First-principles data

Fe$_5$Zn(110) surface [P4/mmm] | r²SCAN | surface energy per unit area 2.22 J m⁻²
HfTaSi(210) surface [Pnma] | r²SCAN | surface energy per unit area 2.36 J m⁻²